Calculated properties

PBEsol gives Ni substituting for Zn in MgZnO2 (space group P3m1) (1 in 9) a net spin magnetisation per cell of 2.018 Bohr magnetons and a largest local spin magnetic moment μ$_{spin}$ of 1.522 Bohr magnetons.

r2SCAN gives Ga substituting for Si in La2Si3O9 (space group P63/m) (1 in 6) a net spin magnetisation per cell of 1 Bohr magnetons and a largest local spin magnetic moment μ$_{spin}$ of 0.121 Bohr magnetons.

PBE+D3(BJ) gives Sb substituting for S (site 1 of 4) in Sn3PtS8 (space group P-1) (1 in 16) (remark: doubtful: the moment doesn't fit the electron count, so bands are partly filled on this k-mesh) a net spin magnetisation per cell of 0.778 Bohr magnetons and a largest local spin magnetic moment μ$_{spin}$ of 0.151 Bohr magnetons.

PBE predicts that a Sc dopant on a Cr site (ScCr) in a sheet of GeCrTe$_{3}$ (site fraction 1/6) has a net spin magnetisation per cell of 15 Bohr magnetons and a largest local spin magnetic moment μ$_{spin}$ of 2.860 Bohr magnetons.

PBE+D3(BJ) gives a neutral vacancy on the W sublattice (VW) (site 2 of 3) in orthorhombic W$_{3}$MoSe$_{8}$ (space group Pmm2, No. 25) (periodic cell with 24 atoms) (remark: doubtful: the moment doesn't fit the electron count, so bands are partly filled on this k-mesh) a net spin magnetisation per cell of 0.751 Bohr magnetons and a largest local spin magnetic moment μ$_{spin}$ of 0.107 Bohr magnetons.

PBE gives a neutral vacancy on the Mo sublattice (VMo) (site 1 of 3) in trigonal WMo$_{3}$S$_{6}$Se$_{2}$ (space group P3m1, No. 156) (periodic cell with 36 atoms) (remark: doubtful: the moment doesn't fit the electron count, so bands are partly filled on this k-mesh) a net spin magnetisation per cell of 1 Bohr magnetons and a largest local spin magnetic moment μ$_{spin}$ of 0.187 Bohr magnetons.

PBEsol gives a neutral vacancy on the P sublattice (VP) (site 2 of 2) in orthorhombic Al$_{6}$P$_{2}$AsSb$_{3}$ (space group Pmm2, No. 25) (periodic cell with 48 atoms) (remark: doubtful) a net spin magnetisation per cell of 0.333 Bohr magnetons and a largest local spin magnetic moment μ$_{spin}$ of 0.033 Bohr magnetons.

LDA predicts that a Pb dopant on an Al site (PbAl) in 2H-aluminum phosphide (site fraction 1/18) (remark: doubtful) has a net spin magnetisation per cell of 0.006 Bohr magnetons and a largest local spin magnetic moment μ$_{spin}$ of 0.000 Bohr magnetons.

r2SCAN+rVV10 predicts that As substituting for S (next to 3 Hf) in HfZrS2Se2 (space group P3m1) (1 in 8) (remark: doubtful) has a net spin magnetisation per cell of 0.312 Bohr magnetons and a largest local spin magnetic moment μ$_{spin}$ of 0.068 Bohr magnetons.

PBE predicts that an In dopant on a Si site (InSi) in 2H-silicon carbide (site fraction 1/18) (remark: doubtful: the moment doesn't fit the electron count, so bands are partly filled on this k-mesh) has a net spin magnetisation per cell of 0.791 Bohr magnetons and a largest local spin magnetic moment μ$_{spin}$ of 0.135 Bohr magnetons.

PBE predicts that Sb substituting for Cd in CdS (space group P-3m1) (1 in 18) (remark: doubtful) has a net spin magnetisation per cell of 0.208 Bohr magnetons and a largest local spin magnetic moment μ$_{spin}$ of 0.033 Bohr magnetons.

r2SCAN predicts that a neutral vacancy on the In sublattice (VIn) in orthorhombic Sc$_{2}$InAlN$_{4}$ (space group Pmm2, No. 25) (periodic cell with 32 atoms) (remark: doubtful: the moment doesn't fit the electron count, so bands are partly filled on this k-mesh) has a net spin magnetisation per cell of 2.79 Bohr magnetons and a largest local spin magnetic moment μ$_{spin}$ of 0.307 Bohr magnetons.

WC predicts that a B dopant on a Si site (BSi) (site 2 of 2) in monoclinic Ge$_{3}$Si$_{3}$N$_{8}$ (space group C2, No. 5) (site fraction 1/6) has a net spin magnetisation per cell of 0.998 Bohr magnetons and a largest local spin magnetic moment μ$_{spin}$ of 0.131 Bohr magnetons.

PBE predicts that a neutral vacancy on the As sublattice (VAs) in orthorhombic aluminum arsenide (space group Cmc2$_{1}$, No. 36) (biaxially strained by -1% in the (10$\bar{1}$0) plane, cell of 32 atoms) has a net spin magnetisation per cell of 1 Bohr magnetons and a largest local spin magnetic moment μ$_{spin}$ of 0.230 Bohr magnetons.

r2SCAN gives a Sb dopant on a S site (SbS) in rhombohedral manganese sulfide (space group R$\bar{3}$m, No. 166) (site fraction 1/14) a net spin magnetisation per cell of 1 Bohr magnetons and a largest local spin magnetic moment μ$_{spin}$ of 4.354 Bohr magnetons.

HSE06 gives Zn substituting for Cu in Cs2AuCuO2 (space group C2/m) (1 in 6) (remark: doubtful) a net spin magnetisation per cell of 1 Bohr magnetons.

PBE+D4 gives a neutral vacancy on the Bi sublattice (VBi) in rhombohedral bismuth telluride (space group R$\bar{3}$m, No. 166) (periodic cell with 35 atoms) (remark: doubtful: the moment doesn't fit the electron count, so bands are partly filled on this k-mesh) a net spin magnetisation per cell of 0.622 Bohr magnetons and a largest local spin magnetic moment μ$_{spin}$ of 0.057 Bohr magnetons.

r2SCAN+rVV10 gives a Bi dopant on a Se site (BiSe) (next to 1 Mo and 2 W) in a sheet of WMoS$_{2}$Se$_{2}$ (site fraction 1/12) a net spin magnetisation per cell of 1 Bohr magnetons and a largest local spin magnetic moment μ$_{spin}$ of 0.138 Bohr magnetons.

r2SCAN gives a Bi dopant on a Ti site (BiTi) in monoclinic titanium orthosilicate (space group C2, No. 5) (site fraction 1/6) a net spin magnetisation per cell of 1 Bohr magnetons and a largest local spin magnetic moment μ$_{spin}$ of 0.264 Bohr magnetons.

r2SCAN+D3(BJ) predicts that a Ga_Ti center in a sheet of Cl2 P2 Ti1 Zr1 (1 out of 6) has a net spin magnetisation per cell of 1 Bohr magnetons and a largest local spin magnetic moment μ$_{spin}$ of 0.159 Bohr magnetons.

r2SCAN predicts that a vanadium dopant on a Cd site in tetragonal Cd$_{2}$TeSe (space group P$\bar{4}$m2, No. 115) (site fraction 1/16) has a net spin magnetisation per cell of 3 Bohr magnetons and a largest local spin magnetic moment μ$_{spin}$ of 2.435 Bohr magnetons.

PBE gives a neutral vacancy on the N sublattice (VN) (site 4 of 8) in monoclinic GeSi$_{5}$N$_{8}$ (space group Pm, No. 6) (periodic cell with 28 atoms) (remark: doubtful) a net spin magnetisation per cell of 0.474 Bohr magnetons and a largest local spin magnetic moment μ$_{spin}$ of 0.083 Bohr magnetons.

PBEsol predicts that a neutral vacancy on the Mg sublattice (VMg) in hexagonal MgZn$_{2}$O$_{3}$ (space group P6$_{3}$mc, No. 186) (periodic cell with 48 atoms) (remark: doubtful: the moment doesn't fit the electron count, so bands are partly filled on this k-mesh) has a net spin magnetisation per cell of 1.52 Bohr magnetons and a largest local spin magnetic moment μ$_{spin}$ of 0.322 Bohr magnetons.

r2SCAN gives a neutral vacancy on the Zn sublattice (VZn) in monoclinic Mg$_{2}$ZnO$_{3}$ (space group P2$_{1}$/m, No. 11) (periodic cell with 24 atoms) a net spin magnetisation per cell of 2 Bohr magnetons and a largest local spin magnetic moment μ$_{spin}$ of 0.219 Bohr magnetons.